Task: estimate the r2SCAN result for Ba4Au3Br (Cmmm).
Answer: states at the Fermi level per eV per atom of its element (Ba 5d) 0.38, states at the Fermi level per eV per atom of its element (Au 5d) 0.012 and states at the Fermi level per eV per atom of its element (Br 4p) 0.030

Q: What does r2SCAN give for NdAuAs2 (Pnma)?
A: The elastic constant (C11) is 100 GPa, the elastic constant (C12) is 62.4 GPa, the elastic constant (C13) is 36.4 GPa, the elastic constant (C22) is 157 GPa, the elastic constant (C23) is 61.1 GPa and the elastic constant (C33) is 107 GPa.